Within PBEsol, InN3Sc2 in P-3m1, No. 164 (remark: doubtful: it includes the strain energy of another functional's geometry) is found to have an E − E(C2/m order, 44% unlike pairs) of -5.219 meV atom⁻¹. Ta2TiW in C2/m, No. 12 (C2/m-type order, 67% pairs of dissimilar atoms) was studied in PW91 (remark: doubtful: it includes the strain energy of another functional's geometry), where its E − E(C2/m order, 44% unlike pairs) equals -8.535 meV atom⁻¹. C3Nb2Ta in Cm, No. 8 was studied in MS2 (remark: doubtful: it includes the strain energy of another functional's geometry), where its E − E(C2/m order, 44% unlike pairs) equals -0.098 meV atom⁻¹.